At the rev-vdW-DF2//r2SCAN+rVV10 level, the etch step (*O)3SiF + CF2(g) → (*O)2SiF-CF2-*O (CF2 inserting into the Si-O back bond) on OH-terminated amorphous SiO$_2$ (4.1 OH nm⁻²) (one Si whose initial neighbour distances are F 1.58, O 1.60, O 1.61, O 1.63 Å, with the 1.60 Å bond the one that breaks, in a 1.45 nm² cell) (remark: not checked against measurements; one patch of a glass that a learned potential made; one site of one small amorphous model; the reference surface relaxed to a lower form; the surface is metastable, as it has a lower form) shows an E$_{ads}$ of the reactant (negative if bound) of -0.14 eV, an energy of reaction (infinitely separated reactants to product) of -0.46 eV and a ΔE$_{rxn}$ (separated reactants → product, best site found) of -1.54 eV.